| Compound | Space group | Case | Method | Remark | Result |
|---|---|---|---|---|---|
| Al12Ni | Im-3, cubic | neutral Al-on-Ni antisite defect (Al(Ni)), calculated in a cell of 52 atoms | LDA | - | near-Fermi-level density of states (DOS, window half-width ≈ 0.4 eV) 0.377 states/eV per atom |
| Fe14MnGe | Cmmm, orthorhombic | neutral Fe vacancy (V(Fe)) (site 3 of 6), calculated in a cell of 32 atoms | GGA-PBEsol | - | near-Fermi-level density of states (DOS, window half-width ≈ 0.4 eV) 1.017 states/eV per atom; spin polarization near the Fermi level 23.62 %; total spin magnetic moment of the cell 58.75 Bohr magnetons; largest on-site spin moment 2.278 Bohr magnetons |
| vanadium disilicide | Fddd, orthorhombic | - | r²SCAN | doubtful: the cell's symmetry or starting geometry may have kept it from a lower structure | near-Fermi-level density of states (DOS, window half-width ≈ 0.4 eV) 0.470 states/eV per atom |
| SnZr2 | P4/nmm, tetragonal | Sb-on-Sn substitution (Sb(Sn)), 1 in every 8 substituted | r²SCAN | - | near-Fermi-level density of states (DOS, window half-width ≈ 0.4 eV) 0.748 states/eV per atom |
| BiY2O2 | I4/mmm, tetragonal | Pd-on-Bi substitution (Pd(Bi)), 1 in every 5 substituted | r²SCAN | - | near-Fermi-level density of states (DOS, window half-width ≈ 0.4 eV) 0.124 states/eV per atom |
| Cu2ScSi | Cmcm, orthorhombic | - | r²SCAN | - | near-Fermi-level density of states (DOS, window half-width ≈ 0.4 eV) 0.416 states/eV per atom |
| V3Ni | Pm-3n | Sb substituting for Ni, 1 in 8 | HSE06 | - | near-Fermi-level density of states (DOS, window half-width ≈ 0.4 eV) 0.699 states/eV per atom |
| CoRu | R-3m, rhombohedral | Ag-on-Ru substitution (Ag(Ru)) (next to 6 Co and 6 Ru), 25% Ag-doped | r²SCAN | - | near-Fermi-level density of states (DOS, window half-width ≈ 0.4 eV) 0.965 states/eV per atom; spin polarization near the Fermi level -29.22 %; total spin magnetic moment of the cell 9.105 Bohr magnetons; largest on-site spin moment 2.056 Bohr magnetons |
| Al3IrLa | I4mm, tetragonal | - | HSE06 | - | near-Fermi-level density of states (DOS, window half-width ≈ 0.4 eV) 0.495 states/eV per atom |
| HgPd5P | P4/mmm, tetragonal | Au-on-Hg substitution (Au(Hg)), 1 in every 4 substituted | HSE06 | - | near-Fermi-level density of states (DOS, window half-width ≈ 0.4 eV) 0.309 states/eV per atom |
| AuPt | P4/nmm, tetragonal | neutral Au-on-Pt antisite defect (Au(Pt)), calculated in a cell of 36 atoms | GGA-PBEsol | - | near-Fermi-level density of states (DOS, window half-width ≈ 0.4 eV) 0.813 states/eV per atom |
| Ta2Nb2MoSe10 | Cm | Bi substituting for Se (site 8 of 10), 1 in 30 | r2SCAN+D3(BJ) | - | near-Fermi-level density of states (DOS, window half-width ≈ 0.4 eV) 0.538 states/eV per atom |
| TaSiTe | P4/nmm | Br substituting for Te, 1 in 8 | TPSS | - | near-Fermi-level density of states (DOS, window half-width ≈ 0.4 eV) 0.468 states/eV per atom |
| Bi2In3Ca | C2/c, monoclinic | - | WC | - | near-Fermi-level density of states (DOS, window half-width ≈ 0.4 eV) 0.407 states/eV per atom |
| AlZn2Pd6La3 | P-3m1, trigonal | - | HSE06 | - | near-Fermi-level density of states (DOS, window half-width ≈ 0.4 eV) 0.405 states/eV per atom |
| Ni3Ti-type Pd3Ti | - | Sn-on-Ti substitution (Sn(Ti)) (site 2 of 2), 1 in every 12 substituted | r2SCAN-L | - | near-Fermi-level density of states (DOS, window half-width ≈ 0.4 eV) 0.456 states/eV per atom |
| Ca8Sr3Ba3 | P-1, triclinic | - | LDA | - | near-Fermi-level density of states (DOS, window half-width ≈ 0.4 eV) 1.402 states/eV per atom |
| ZnNi6Mn | P4/mmm, tetragonal | Cu-on-Zn substitution (Cu(Zn)), 1 in every 4 substituted | r²SCAN | - | near-Fermi-level density of states (DOS, window half-width ≈ 0.4 eV) 0.737 states/eV per atom; spin polarization near the Fermi level -46.43 %; total spin magnetic moment of the cell 27.37 Bohr magnetons; largest on-site spin moment 3.577 Bohr magnetons |
| FeMnCs2C6N6 | I4/mmm, tetragonal | P-on-C substitution (P(C)), 1 in every 12 substituted | GGA-PBEsol | - | near-Fermi-level density of states (DOS, window half-width ≈ 0.4 eV) 0.218 states/eV per atom; spin polarization near the Fermi level -55.15 %; total spin magnetic moment of the cell 1 Bohr magnetons; largest on-site spin moment 0.712 Bohr magnetons |
| Ga2AsSb | C2/m, monoclinic | - | vdW-DF2 | - | near-Fermi-level density of states (DOS, window half-width ≈ 0.4 eV) 0.463 states/eV per atom |
| Cu6ScO8 | Fm-3m, cubic | neutral Cu vacancy (V(Cu)), calculated in a cell of 30 atoms | HSE06 | - | near-Fermi-level density of states (DOS, window half-width ≈ 0.4 eV) 0.322 states/eV per atom |
| Sr4MgZn3 | Pmm2 | neutral Mg-on-Sr antisite (next to 7 Zn), 32-atom cell | r²SCAN | - | near-Fermi-level density of states (DOS, window half-width ≈ 0.4 eV) 0.806 states/eV per atom |
| Zr6SiSb2 | P31m | neutral Si-on-Sb antisite, 27-atom cell | r2SCAN-L | doubtful: the average over energy may be far from the value at the Fermi level itself, and can even change the other way | near-Fermi-level density of states (DOS, window half-width ≈ 0.4 eV) 0.495 states/eV per atom |
| Co3SnGe2 | P6/mmm, hexagonal | Zn-on-Sn substitution (Zn(Sn)), 1 in every 6 substituted | GGA-PBEsol | - | near-Fermi-level density of states (DOS, window half-width ≈ 0.4 eV) 0.740 states/eV per atom |
| LaYPd6 | P4/mmm | - | GGA-PBEsol | - | near-Fermi-level density of states (DOS, window half-width ≈ 0.4 eV) 0.475 states/eV per atom |
| Cu2ScSi2 | I4/mmm, tetragonal | Zr-on-Sc substitution (Zr(Sc)), 1 in every 5 substituted | LDA | - | near-Fermi-level density of states (DOS, window half-width ≈ 0.4 eV) 0.246 states/eV per atom |
| RuNaO2 | Pnnm, orthorhombic | - | OFR2 | - | near-Fermi-level density of states (DOS, window half-width ≈ 0.4 eV) 0.563 states/eV per atom |
| BiMg15 | P-6m2, hexagonal | neutral N at an interstitial site (N(i)), calculated in a cell of 32 atoms | HSE06 | - | near-Fermi-level density of states (DOS, window half-width ≈ 0.4 eV) 0.350 states/eV per atom |
| SrRu2GeP | I4mm | neutral Ge interstitial, 25-atom cell | r2SCAN+rVV10 | - | near-Fermi-level density of states (DOS, window half-width ≈ 0.4 eV) 0.329 states/eV per atom |
| CrW8 | I4/mmm, tetragonal | neutral Cr-on-W antisite defect (Cr(W)) (14-fold site), calculated in a cell of 27 atoms | r²SCAN | - | near-Fermi-level density of states (DOS, window half-width ≈ 0.4 eV) 0.516 states/eV per atom |
| Ta6S11Br | P31m | close pair | r2SCAN+D3(BJ) | - | near-Fermi-level density of states (DOS, window half-width ≈ 0.4 eV) 0.524 states/eV per atom |
| RuMoTaTi | F-43m, cubic | Hf-on-Mo substitution (Hf(Mo)), 1 in every 8 substituted | HSEsol | - | near-Fermi-level density of states (DOS, window half-width ≈ 0.4 eV) 0.470 states/eV per atom |